compound, symmetry, method, result
Cd3TeO5, P21/c, r²SCAN+rVV10, magnetic moment 0.00 Bohr magnetons per atom
Cd2SnSiP4, I-4, G0W0 from HSE06, minimum direct G0W0 band gap (HSE06 starting point) 2.12 eV; G0W0 offset of the lowest direct gap above the band gap (HSE06 starting point) 0.00 eV
orthorhombic Al2RuSn4, "Cmcm, No. 63", DFT (r2SCAN), magnetic moment 0.00 Bohr magnetons per atom
tetragonal Cu2O4Zn, "I41/a, No. 88", r²SCAN+U, shear modulus 56 GPa; Young's modulus 149 GPa
tetragonal BaCu2O5Y, "P4/mmm, No. 123", DFT (r2SCAN), ρ 6.46 g/cc; signed distance to the hull of all other phases (positive above) 23 meV per atom; crystal binding energy relative to isolated atoms 5.25 eV/atom; N(E_F) 0.04 per eV per atom
orthorhombic Ca2MnO9Tc3, "Pnma, No. 62", hybrid DFT (HSE06), maximum atomic magnetic moment μ_max 4.24 μB; saturation magnetic polarisation J_s 0.00 T; E(lowest non-FM order) − E(FM) -157 meV per magnetic atom
tetragonal Mn6NbV, "P4/mmm, No. 123", DFT (r2SCAN), atomic volume 14.8 Å³ per atom
tetragonal BiBrCdO2, "I4mm, No. 107", r²SCAN+rVV10, ρ 7.68 g/cc; signed distance to the hull of all other phases (positive above) 45 meV per atom; crystal binding energy relative to isolated atoms 3.48 eV/atom
monoclinic HfLaO6Sb, "C2, No. 5", r²SCAN+rVV10, calculated energy band gap 3.98 eV
monoclinic Ba3N3Y, "P21/m, No. 11", DFT (r2SCAN), magnetic moment 0.00 Bohr magnetons per atom
monoclinic GaMg3N3, "Cc, No. 9", hybrid DFT (HSE06), calculated energy band gap 2.58 eV
Na4MoSe5, P1, DFT (r2SCAN), ρ 3.69 g/cc; signed distance to the hull of all other phases (positive above) 50 meV per atom; crystal binding energy relative to isolated atoms 3.21 eV/atom
WSi3, I4/mmm, DFT (r2SCAN), atomic volume 14.6 Å³ per atom
ScRhSi, Pnma, DFT (r2SCAN), shear modulus 82 GPa; Young's modulus 210 GPa
hexagonal NbOs6Ta, "P-6m2, No. 187", DFT (r2SCAN), atomic volume 14.9 Å³ per atom
tetragonal BeC4V4 (001) surface, "I4/m, No. 87", DFT (PBEsol), γ_surf 1.98 J/m²